{"formula": "Ca6PtO8", "sg": "Fm-3m", "xc": "r²SCAN", "density of states effective mass for electrons [m_e]": 1.7, "electron effective density of states (Nc) at 300 K [per cm³]": 5.4e+19, "splitting between the lowest and second-lowest conduction bands [eV]": 0.84, "hole eff. mass [m_e]": 2.6, "mdh* [m_e]": 11, "valence band effective density of states Nv at 300 K [per cm³]": 9.3e+20}
{"formula": "HfZr2Zn2", "sg": "P4/mbm", "xc": "r²SCAN", "interband part of Im ε(ω) at a photon energy of 3 eV": 10, "interband part of Im ε(ω) at a photon energy of 5 eV": 8.8}